- interstitial H in amorphous In-Ge oxide (In:Ge = 5:1), 155-atom sample no. 2: HSE06 (relaxed in HSE06) (remark: a learned potential made the glass; the activation energy is too high, to judge by measurements on In-Ga-Zn oxides; corrected for the glass's own relaxation) long-range diffusion barrier relative to the most stable site, q = +1 1.40 eV
- interstitial H in amorphous In-Si oxide (In:Si = 5:1), 155-atom sample no. 5: HISS (remark: a learned potential made the glass; the activation energy is too high, to judge by measurements on In-Ga-Zn oxides) long-range diffusion barrier relative to the most stable site, q = +1 1.35 eV
- H_i defect in amorphous In-Al-Zn oxide, cation ratio In:Al:Zn = 3:1:2, number of atoms: 154, sample index: 3: HSE06 (remark: a learned potential made the glass; the activation energy is too high, to judge by measurements on In-Ga-Zn oxides) long-range diffusion barrier relative to the most stable site, q = +1 1.55 eV
- H_i defect in amorphous In-Hf-Zn oxide, cation ratio In:Hf:Zn = 3:1:2, number of atoms: 145, sample index: 1: r²SCAN (remark: a learned potential made the glass; the activation energy is too high, to judge by measurements on In-Ga-Zn oxides) long-range diffusion barrier relative to the most stable site, q = +1 1.15 eV